DFT results

We ran r²SCAN on ZrRhGa (space group P-6m2) and found that its crystallographic density D_x is 8.674 g/cc, its average distance from each atom to its closest neighbor is 2.663 Å, its a-axis lattice constant is 4.364 Å, its lattice parameter c is 3.062 Å and its minimum nearest-neighbour distance for Rh is 2.520 Å.